Simulation summary

BaBi2O4 (C2/m) by QSGW -> calculated energy band gap 5.2 eV